First-principles data

## ordered Na2Se0.75S0.25 (space group Pm-3m, #221)
DFT (PBEsol) results
density: 2.507 g/cm³
mean distance to the nearest neighbour: 2.869 Å
lattice constant a: 6.694 Å
mean distance from S to its 8 nearest neighbours: 2.855 Å
mean distance from Se to its 8 nearest neighbours: 2.914 Å

## zinc-blende ZnS, -1% uniaxial strain along [001]
r2SCAN meta-GGA results
static dielectric constant: 8.5
lab value: unstrained ZnS (β, F-43m): static permittivity 8.6 (300 K)

## BeAlSiP3 (space group Cc, #9)
r2SCAN+D3(BJ) results
mean electronic relative permittivity: 8.371
long-wavelength refractive index (mean over directions): 2.893

## SrO2 (space group Cmcm, #63), +0.75% uniaxial strain along [001]
r2SCAN meta-GGA results
static dielectric constant: 6.6